DFT results

Task: estimate the G₀W₀@r2SCAN result for O6 Pb1 Ti2 (C2/m, #12).
Answer: quasi-particle gap from single-shot GW 2.28 eV

Q: What does r2SCAN give for Mg1 O12 W6(3-2-12) (R-3, #148)?
A: The γ_surf is 1.6 J m⁻².

Task: estimate the r2SCAN result for Bi1 Ca1 O6 V1 Zn1(012) (P2_1/m, #11).
Answer: γ_surf 0.7 J m⁻²

Task: estimate the the study of adsorption in HSE06+D4 (starting from r2SCAN's structures) result for C8 Hf3 Nb6(11-22) (P-31m, #162).
Answer: H adsorption energy (HSE06+D4) -0.82 eV, N adsorption energy (HSE06+D4) -1.95 eV and E_ads(H) − E_ads(N) (HSE06+D4) 1.13 eV